non-polar Pbcn phase of HfO2 with 3.12% of the cations replaced by Mg and 6.25% by Nb, unstressed, disorder represented by a single Hf29Nb2MgO64 quasirandom cell; r2SCAN+rVV10; mean Bader charge of Nb: 2.91 e; mean Bader charge of Hf: 2.74 e; mean Bader charge of Mg: 1.77 e; mean Bader charge of O: -1.36 e
monoclinic (P21/c) HfO2 with Al on 6.25% of the cation sites and Nb on 6.25% of the cation sites, clamped to the polar phase's (001) plane at -2% biaxial strain, in its own lowest orientation, one quasi-random Hf28Al2Nb2O64 cell; r2SCAN+rVV10; mean Bader charge of Nb: 2.88 e